Calculated properties

Ca₃GeN₃ [R3̄, #148] / DFT-r2SCAN / effective mass of holes in the a–b plane 3.3 m_e / effective hole mass along the crystallographic c axis 0.69 m_e
PuNaF₅ [P1̄, #2] / DFT-r2SCAN / effective mass of holes normal to the (100) plane 5.1 m_e / hole effective mass at 10 degrees from the direction perpendicular to the ab plane 22 m_e